DFT (PBE) predicts that ordered Ta$_{0.5}$Nb$_{0.5}$C (No. 156) has a cell volume per atom of 11 Å3/atom.
PET-OMat-S (machine-learned potential) gives NiCoTa$_2$Si$_2$ (No. 160) a lowest zone-center optical phonon frequency (negative if imaginary) of 105.2 cm⁻¹.